Calculated properties

Task: estimate the r2SCAN on r2SCAN+rVV10 geometries result for a surface N atom (bonded to H and Si, and to Hf of the adsorbate; 0.9 Å below the adsorbate-free surface's top heavy atom) beside the adsorbed product of the step N-H* + HfCl4 → N-HfCl3* + HCl on NH₂/NH-terminated a-Si₃N₄ (4.3 NH₂ nm⁻², 4.3 NH nm⁻²) (θ = 0.86 nm⁻²) (remark: one small patch, and a learned potential made the glass; the surface is metastable, as it has a lower form; the product may have lower forms).
Answer: Q_Bader of N (ground state) -1.77 e and N Bader charge (core-hole state, incl. hole charge) -1.46 e

Task: estimate the r2SCAN result for a complex of substitutional Mg on the Al site and a missing N atom in wurtzite AlN (space group P6₃mc, #186) (charge +2, atom: N with 3 Al at 1.83 to 1.88 Å and 1 Mg at 1.98 Å, 2.0 Å from the defect).
Answer: QTAIM atomic charge of N in the ground state -2.36 e and Bader charge difference Δq of N (defective minus pristine crystal) 0.04 e

Task: estimate the r2SCAN on r2SCAN+rVV10 geometries result for an N atom (bonded to 2 C and Zr; accepting an H bond from O; one of 4 alike) of intact adsorbed Zr(NMe2)4 on Si(100)-(2×1) slab with one OH at the same end of every dimer in a row and one H at the opposite end (θ = 0.85 nm⁻²) (remark: at best metastable, as a reacted form is lower).
Answer: Q_Bader of N (ground state) -1.29 e, N Bader charge (core-hole state, incl. hole charge) -1.22 e, screening electrons gained by the adsorbate with the core hole (Bader count, which overstates charge transfer) 0.13 and peak-to-peak variation of the initial-state nitrogen 1s shift among like atoms 0.44 eV

Q: What does r2SCAN on r2SCAN+rVV10 geometries give for an N atom (in C4H12N, which has no bond to the surface; bonded to 2 H and 2 C; donating 2 H bonds to O) of reacted HNEt2 (turned into C4H12N (with H from the slab, with no bond to the surface)) on amorphous SiO₂ with a surface OH density of 4.1 nm⁻² (θ = 0.69 nm⁻²) (remark: one small patch, and a learned potential made the glass; the surface is metastable, as it has a lower form; other products may be lower)?
A: The Q_Bader of N (ground state) is -1.21 e, the N Bader charge (core-hole state, incl. hole charge) is -1.24 e and the screening electrons gained by the adsorbate with the core hole (Bader count, which overstates charge transfer) is 0.13.

Task: estimate the r2SCAN on r2SCAN+rVV10 geometries result for an N atom (bonded to 2 C and Si, and to Ru of the surface) of intact adsorbed SiMe3(NMe2) on adsorbate-free Ru(0001) (θ = 0.99 nm⁻²).
Answer: Q_Bader of N (ground state) -1.41 e, N Bader charge (core-hole state, incl. hole charge) -1.30 e and screening electrons gained by the adsorbate with the core hole (Bader count, which overstates charge transfer) 0.45

Q: What does r2SCAN on r2SCAN+rVV10 geometries give for an N atom (bonded to 3 H, and to Hf of the surface; donating an H bond to O) of intact adsorbed NH3 on hydroxylated (1̄11) surface of monoclinic HfO₂ with 2.3 terminal and 2.3 bridging OH groups per nm² (θ = 0.76 nm⁻²)?
A: The Q_Bader of N (ground state) is -1.34 e, the N Bader charge (core-hole state, incl. hole charge) is -1.31 e and the screening electrons gained by the adsorbate with the core hole (Bader count, which overstates charge transfer) is 0.18.

Task: estimate the r2SCAN on r2SCAN+rVV10 geometries result for an N atom (bonded to 2 C and Zr; N-C 1.43 Å, N-Zr 2.08 Å) of intact adsorbed Zr(NMe2)4 on clean RuAl(110) (θ = 1.00 nm⁻²).
Answer: Q_Bader of N (ground state) -1.33 e, N Bader charge (core-hole state, incl. hole charge) -1.24 e and screening electrons gained by the adsorbate with the core hole (Bader count, which overstates charge transfer) 0.61

Task: estimate the r2SCAN result for interstitial N in Al₃Ti (space group I4/mmm, #139) (N at its preferred site, with 4 Al and 2 Ti in its coordination shell).
Answer: QTAIM atomic charge q(N) -2.43 e and N Bader volume 14.0 Å3

Q: What does r2SCAN give for a complex of a C self-interstitial and interstitial N in 4H-SiC (4H polytype, charge -1, on the C site with 4 Si at 1.89 Å, atom: N with 1 C at 1.45 Å and 2 Si at 1.65 to 1.71 Å, part of the defect)?
A: The QTAIM atomic charge of N in the ground state is -1.98 e.

Task: estimate the r2SCAN result for a complex of substitutional Al on the Si site and a missing O atom in sinoite (Si₂N₂O) (q = +1) (remark: the vacancy's electrons may be shared out unevenly).
Answer: mean Bader charge on 3 N atoms at 2.1 Å from the defect centre -2.32 e, net atomic charge from Bader analysis for one Si atom 3.0 Å from the center of the defect 3.13 e, net atomic charge from Bader analysis for one Si atom 3.1 Å from the center of the defect 2.94 e, mean Bader charge on 2 Si atoms at 3.2 Å from the defect centre 3.13 e, net atomic charge from Bader analysis for one N atom 3.2 Å from the center of the defect -2.31 e and mean Bader charge on 2 Si atoms at 3.3 Å from the defect centre 3.13 e

Task: estimate the r2SCAN result for a complex of a missing N atom and interstitial H in zinc-blende BN (charge 0, atom: N with 4 B at 1.55 to 1.59 Å, 2.5 Å from the defect).
Answer: QTAIM atomic charge of N in the ground state -2.19 e and Bader charge difference Δq of N (defective minus pristine crystal) 0.00 e

Task: estimate the r2SCAN on r2SCAN+rVV10 geometries result for an N atom (bonded to 2 C, and to Cu of the surface) of intact adsorbed imidazole on adsorbate-free Cu(111) (θ = 1.14 nm⁻²) (remark: the hole is probably overscreened in this small cell).
Answer: N Bader charge (core-hole state, incl. hole charge) -1.20 e and screening electrons gained by the adsorbate with the core hole (Bader count, which overstates charge transfer) 0.63

Task: estimate the r2SCAN result for an N atom (bonded to 5 Ti at 1.98 to 2.44 Å; 2.7 Å from the defect's centre; in the electrode's outer plane) at interstitial O (1.9 Å into the amorphous ZrO2 from the electrode's outer plane) in a stack of amorphous ZrO₂ film with TiN(001) top and bottom electrodes and 5.2 × 10¹⁴ cm⁻² of extra oxygen (remark: one small model of the interface; includes a wider rearrangement of the stack).
Answer: topological (Bader) charge of N in the ground state -1.62 e

Q: What does r2SCAN give for a complex of substitutional P on the N site and a N self-interstitial in wurtzite GaN (space group P6₃mc, #186) (q = -1)?
A: The net atomic charge from Bader analysis for one N atom 0.8 Å from the center of the defect is -1.86 e, the net atomic charge from Bader analysis for one Ga atom 2.0 Å from the center of the defect is 1.61 e, the net atomic charge from Bader analysis for one Ga atom 2.2 Å from the center of the defect is 1.61 e, the net atomic charge from Bader analysis for one Ga atom 2.5 Å from the center of the defect is 1.39 e, the net atomic charge from Bader analysis for one Ga atom 2.6 Å from the center of the defect is 1.68 e and the net atomic charge from Bader analysis for one Ga atom 2.7 Å from the center of the defect is 1.41 e.

Q: What does r2SCAN on r2SCAN+rVV10 geometries give for an N atom (bonded to 2 C and Bi; one of 3 alike) of gaseous tris(dimethylamido)bismuth (Bi(NMe2)3) (isolated molecule)?
A: The Q_Bader of N (ground state) is -1.24 e, the N Bader charge (core-hole state, incl. hole charge) is -1.17 e and the peak-to-peak variation of the initial-state nitrogen 1s shift among like atoms is 0.08 eV.

Task: estimate the r2SCAN result for interstitial N at the coherent twin boundary on (112) in Ta (space group Im-3m) (after sliding sideways from the ideal structure).
Answer: QTAIM charge of N at the energetically most favorable site in the fault -1.82 e, nearest-neighbor distance of N at the most stable fault site 2.003 Å, Bader charge on N in the bulk-like region far from the fault -1.79 e, d_NN(N) far from the fault 1.941 Å and ΔV_rel at a site remote from the fault plane 7.3 Å3